Simulation summary

| crystal | space group | functional | volume [Å³/atom] |
|---|---|---|---|
| YCuZnGe2 | I-4m2 | r²SCAN | 17.5 |
| InSb$_{2}$Se | Pm | r2SCAN+rVV10 | 28.5 |